DFT results

With MACE-MPA-0 (machine-learned potential), we obtain for MoCo$_2$B$_4$ (Immm, no. 71) a formation enthalpy of -0.41 eV/atom. With optB88-vdW, we obtain for HfTaTi$_2$Si$_4$ (Pmmm, no. 47) (remark: doubtful: it includes the strain energy of another functional's geometry) a formation enthalpy of -0.34 eV/atom. Calculations on TiNbN$_2$ (P2/m, no. 10) with PBEsol (remark: doubtful: it includes the strain energy of another functional's geometry) yield a formation enthalpy of -1.79 eV/atom. With PBE+D3(BJ), we obtain for ordered SnS$_{1.5}$Se$_{0.5}$ (P3m1, no. 156) a formation enthalpy of -0.49 eV/atom. With r²SCAN+rVV10, we obtain for Ga$_2$AlP$_3$ (Cc, no. 9) (remark: doubtful: it includes the strain energy of another functional's geometry) a formation enthalpy of -0.57 eV/atom. With PET-OMat-S (machine-learned potential), we obtain for hexagonal Cd₂AsBr (P6̄m2, #187) a formation enthalpy of -0.27 eV/atom. With LDA, we obtain for Ba$_2$TiSnO$_6$ (P4/mmm, no. 123) (remark: doubtful: it includes the strain energy of another functional's geometry) a formation enthalpy of -3.00 eV/atom. With PBEsol, we obtain for YGaAlN$_3$ (Imm2, no. 44) (remark: doubtful: it includes the strain energy of another functional's geometry) a formation enthalpy of -1.16 eV/atom. Calculations on TaWCN (P3m1, no. 156) with PBE yield a formation enthalpy of -0.39 eV/atom. With PBEsol, we obtain for ordered In$_{0.75}$Al$_{0.25}$P$_{0.5}$As$_{0.5}$ (Cm, no. 8) a formation enthalpy of -0.26 eV/atom. Calculations on ordered MoS$_{0.75}$Se$_{0.75}$Te$_{0.5}$ (Pm, no. 6) with PET-MAD-S 1.6+D3(BJ) (machine-learned potential) yield a formation enthalpy of -0.73 eV/atom. Calculations on SnSi$_5$ (P31m, no. 157) with PBE yield a formation enthalpy of 0.10 eV/atom. Calculations on ordered Sn$_{0.5}$Ge$_{0.5}$S (P4/mmm, no. 123) with r²SCAN yield a formation enthalpy of -0.23 eV/atom. Measurements on GeS (orthorhombic, Pnma) find a formation enthalpy of -0.358 eV/atom. Calculations on rock-salt GeS (Fm-3m) with MACE-MPA-0 (machine-learned potential) yield a formation enthalpy of -0.20 eV/atom. Calculations on GeSnC2 (R3m) with PBEsol yield a formation enthalpy of 0.71 eV/atom. Calculations on In2PSb (P-4m2) with PET-OMAD-S (machine-learned potential) yield a formation enthalpy of -0.10 eV/atom. Calculations on Zn$_7$SnS$_4$Se$_4$ (Cmmm, no. 65) with PBEsol yield a formation enthalpy of -0.46 eV/atom. Calculations on Gd$_5$Cu$_2$Hg (I4/mcm, no. 140) with PBE+U yield a formation enthalpy of -0.20 eV/atom. With PBEsol, we obtain for VBGe$_2$ (R3m, no. 160) a formation enthalpy of 0.17 eV/atom. With PET-OMat-S (machine-learned potential), we obtain for LiScAuSn (F$\bar{4}$3m, no. 216) a formation enthalpy of -0.53 eV/atom. With PET-MAD-S 1.6 (machine-learned potential), we obtain for a two-dimensional crystal of ordered W$_{0.5}$Mo$_{0.5}$Te$_2$ a formation enthalpy of -0.19 eV/atom. With PET-OMAD-S (machine-learned potential), we obtain for In4Al2P5As (Pm) a formation enthalpy of -0.31 eV/atom. Calculations on Si$_6$O (P$\bar{3}$1c, no. 163) with MACE-MPA-0 (machine-learned potential) yield a formation enthalpy of 0.25 eV/atom. Calculations on Zn$_6$SnPbO$_2$ (Fm$\bar{3}$m, no. 225) with PBE yield a formation enthalpy of -0.09 eV/atom. Calculations on GaAl$_{11}$ (Amm2, no. 38) with PBE+D3 (remark: doubtful: it includes the strain energy of another functional's geometry) yield a formation enthalpy of 0.01 eV/atom. Calculations on SrZrPd$_4$Si$_4$ (P4mm, no. 99) with PBEsol (remark: doubtful: it includes the strain energy of another functional's geometry) yield a formation enthalpy of -0.75 eV/atom. With AM05, we obtain for ordered Si$_{0.5}$Ge$_{0.5}$ (Pmma, no. 51) (remark: doubtful: it includes the strain energy of another functional's geometry) a formation enthalpy of 0.02 eV/atom. Calculations on InAlSb2 (P-4m2) with PBEsol yield a formation enthalpy of -0.08 eV/atom. With PBE+U, we obtain for Li$_2$Fe$_3$BiO$_8$ (R$\bar{3}$m, no. 166) a formation enthalpy of -1.75 eV/atom. Calculations on ZrTeSe (P3m1, no. 156) with optB88-vdW yield a formation enthalpy of -1.20 eV/atom. Calculations on SrV$_2$As$_2$ (P$\bar{3}$m1, no. 164) with MACE-MPA-0 (machine-learned potential) yield a formation enthalpy of -0.54 eV/atom. With PBE+U, we obtain for CsNiSO$_4$ (Pnma, no. 62) a formation enthalpy of -1.69 eV/atom.